Computed values

When Bi4Si3O12 (I-43d) is calculated with revPBE+D3, the bulk elastic modulus is 67 GPa.